DFT results

HSE gives tetragonal NaBiTeS (P4/nmm) a computed E_g^dir of 1.09 eV and a computed SOC-corrected band gap of 0.39 eV. HSE predicts that Ba2SmSbO6 (Fm-3m) (remark: 4f levels left out) has a computed E_g^dir of 5.71 eV. HSE gives tetragonal Rb2MgO2 (P42/mbc) a computed E_g^dir of 2.61 eV, a computed SOC-corrected band gap of 2.61 eV, a density of 2.82 g/cc and a ΔE vs. competing phases of 100 meV atom⁻¹. r²SCAN+U predicts that tetragonal Zn2NiO4 (P4122) has a computed E_g^dir of 1.11 eV. HSE predicts that orthorhombic calcium scandate (Pnma) has a computed E_g^dir of 5.22 eV. HSE predicts that trigonal GeSb2O6 (P312) has a computed E_g^dir of 3.24 eV. HSE gives Ruddlesden–Popper Sr3Ti2O7 (I4/mmm) a computed E_g^dir of 3.73 eV. HSE gives Y2HfO5 (Cmcm) a computed E_g^dir of 5.94 eV and a computed SOC-corrected band gap of 5.79 eV. HSE predicts that rhombohedral bismuth orthoborate (R-3c) has a computed E_g^dir of 4.46 eV. r²SCAN+U predicts that orthorhombic Ac2Mg2O5 (Ima2) has a computed E_g^dir of 3.87 eV. r²SCAN+U gives monoclinic NaNi3O6 (C2/m) a computed E_g^dir of 0.94 eV. HSE gives monoclinic MgZnAl2GeTe3 (Pc) a computed E_g^dir of 1.93 eV, a density of 4.29 g/cc and a ΔE vs. competing phases of 36 meV atom⁻¹. HSE gives SrCaU2O8 (P21/m) a computed E_g^dir of 3.65 eV. HSE predicts that monoclinic Mg2P3Br (C2/c) has a computed E_g^dir of 2.53 eV and a computed SOC-corrected band gap of 2.45 eV. HSE gives monoclinic RbGaH3 (P21/c) a computed E_g^dir of 4.56 eV. HSE gives orthorhombic ordered CdTe0.5Se0.5 (Cmmm) a computed E_g^dir of 1.59 eV.